Computed values

RbMg4Sb3 (P4/mmm), at 8 GPa by WC => volume 25.3 Å3/atom
InPdSn (P4₂/mmc) by HISS => theoretical energy gap 0.00 eV
AlCoCuW (P4mm) by DFT (PBEsol) => resistivity ρ at 300 K 17.0 μΩ·cm
NbV2Zn3 (C2/m) by HSE06 hybrid DFT => theoretical energy gap 0.00 eV
Au₃Ni (P4/mmm) by revTPSS => near-Fermi-level density of states (DOS, window half-width ≈ 0.2 eV) 0.599 states/eV per atom
Sc3Ni2Zn (P4/mmm), +2.4% biaxial strain in the (100) plane, other dimensions held by r2SCAN meta-GGA => near-Fermi-level density of states (DOS, window half-width ≈ 0.2 eV) 0.647 states/eV per atom, strain-induced change in total energy 13.19 meV atom⁻¹, mean biaxial stress (tension positive) 5.009 GPa
Au2GeSSe2 (Cmc21) by r2SCAN meta-GGA => m_e* 0.59 m_e
LaYCN2O2 (P3m1) by HISS+SOC => theoretical energy gap 5.65 eV
AuSbSn (P3m1), under an applied pressure of 6 GPa by vdW-DF-cx => volume 23.2 Å3/atom
LiAgTe (Cmme) by r2SCAN meta-GGA => m_e* 0.71 m_e
ZnHgSn2O6 (R3), on the lattice of ZnHgPb2O6 by r2SCAN meta-GGA => frequency of the lowest Γ-point optical mode (negative values denote imaginary frequencies) 50.40 cm⁻¹
CaAgZnSi2 (I-4m2), -1.5% biaxial strain in the (001) plane by DFT-LDA (remark: without LO-TO splitting) => top zone-centre optical mode 471 cm⁻¹
CdPb₂SSe₂ (Imm2) by r²SCAN+SOC (remark: doubtful) => direction-averaged hole mass m_h (harmonic mean) 0.302 m_e
NiCu2 (C2/m) by r²SCAN+rVV10 => near-Fermi-level density of states (DOS, window half-width ≈ 0.2 eV) 0.683 states/eV per atom
AgGeO₅Ta (C2/c) by DFT (PBEsol) (remark: without LO-TO splitting) => top zone-centre optical mode 919 cm⁻¹
CaCdMg₂O₄ (Cmmm), biaxial ε_∥ = +1.5%, (001) plane by PBEsol+D3(BJ) => theoretical energy gap 2.01 eV